Simulation summary

compound  system  theory  remark  result
the reaction Hf(NH3)CpCl* → Hf(NH3)(Cp)* + Cl* on Hf/N-terminated HfN(100)  -  harmonic transition-state theory on rev-vdW-DF2  this method missed its lab check on barriers; a lower minimum than the products' lies just after the saddle  log10 kb (s⁻¹ per site, unit coverages) at 300 °C 10.2
α-quartz SiO2(10-10) with 7.6 vicinal silanols per 100 Å²  etch step (*O)3SiF + HF(g) + NH3(g) → (*O)2SiF2 + *OH + NH3(g) (HF breaking the Si-O back bond, with NH3 as the proton's relay), 1.31 nm² cell  HSE06-D3(BJ)//r2SCAN+rVV10 with a ωB97M-V cluster correction  r2SCAN+rVV10 missed its lab check on barriers; a higher saddle may lie on the way; the reference surface relaxed to a lower form  E(TS) − E(separated reactants) -0.05 eV; transition-state energy relative to the adsorbed products 0.10 eV
amorphous In-Ga-O with In:Ga = 2:1  O atom (bonded to 2 In and 2 Ga; 3.76 Å from the defect) at an O vacancy (charge +2; the missing O was bonded to 2 In and 1 Ga; nearest metals Ga at 2.0 Å, In at 2.2 Å, In at 2.6 Å, In at 3.0 Å and Ga at 3.4 Å)  LAK on r2SCAN geometries  such values missed their lab check; a learned potential made the glass  C_Q (e²qQ/h) of ¹⁷O 3.73 MHz
amorphous Ga-Zn oxide (Ga:Zn = 1:1)  Zn atom (bonded to 4 O; 3.91 Å from the defect) at interstitial H (charge -1; as H on metal; nearest metals Zn at 1.6 Å, Zn at 1.6 Å, Ga at 2.7 Å, Ga at 3.0 Å and Ga at 3.4 Å)  LAK on r2SCAN geometries  such values missed their lab check; a learned potential made the glass; usually not the lowest form at this charge; includes a lasting rearrangement of the glass  ⁶⁷Zn quadrupole coupling C_Q (eQV_zz/h) 12.6 MHz